DFT results

Within r²SCAN, an O atom (neighbours Ga at 1.79 Å (which has 3 O), Zn at 1.92 Å (4 O), In at 2.15 Å (5 O); 2.66 Å from the defect) at an O vacancy (charge +1; the missing O was bonded to 1 In and 2 Ga; nearest metals Ga at 1.9 Å, In at 2.2 Å, Ga at 2.6 Å, Zn at 3.2 Å and Zn at 3.3 Å) in amorphous InGaZnO4 of low density (4.75 g/cm³) (remark: a learned potential made the glass; this form is never the stable one in HSE06) is found to have a net s spin on the atom (in its PAW sphere) of 0.006 electrons and a net p spin on the atom (in its PAW sphere) of 0.056 electrons.